First-principles data

TASK run on rhombohedral BiCs6SbSe6 (R3m, No. 160) finished: strong-absorption onset (α = 10 μm⁻¹) = 3.382 eV, R(589 nm) = 11.77 %, index of refraction n for 589 nm light = 2.045, imaginary refractive index (589 nm) = 0.000, index of refraction n for 193 nm light = 2.265, imaginary refractive index (193 nm) = 0.923
DD-PBE0 run on AgRbSn2O3 (R-3m) finished: calculated smallest direct gap = 1.487 eV, median photon energy hν for optical transitions = 4.668 eV
r²SCAN run on rhombohedral Fe3Mn2Pt3 (R-3m, No. 166), at the lattice parameters of Mn2Fe3Co3 finished: electronic DOS in a window of about ±0.2 eV centered on the Fermi energy = 0.534 states/eV per atom, spin polarization near E_F = -33.19 %, highest spin magnetic moment among all atomic sites = 3.448 μ_B
r²SCAN run on rhombohedral Cd3S2Te2Zn (R3m, No. 160), under biaxial strain of +1% in the (0001) plane finished: volume = 28.8 Å3/atom
HSE06+D3 run on orthorhombic AtBr2Cl (Cmc2_1, No. 36) (remark: doubtful: it relaxed to a cell whose proportions differ from the given one's by over 8%) finished: volume = 37.2 Å3/atom
HSE run on beta-O7V2Zn2 (C2/m, No. 12), under biaxial strain of -4.5% in the (001) plane finished: calculated E_gap = 3.68 eV
HSE run on Cs3K2AgSb2 (R-3m), -2.4% biaxial strain in the (10-10) plane finished: volume = 41.1 Å3/atom
GGA-PBEsol run on tetragonal Fe4Si4U (I4/m, No. 87), under biaxial strain of +3.6% in the (001) plane (remark: not the ground state) finished: electronic DOS in a window of about ±0.2 eV centered on the Fermi energy = 1.182 states/eV per atom, spin polarization near E_F = 57.87 %, highest spin magnetic moment among all atomic sites = 2.172 μ_B, strain energy = 21.34 meV per atom, average in-plane normal stress (+ tensile, − compressive) = 6.045 GPa